Computed values

The (11-20) surface of MnFeNi2 [R3m] (4.9 Å film) was studied in r²SCAN, where its magnetic moment equals 2.13 μB per atom.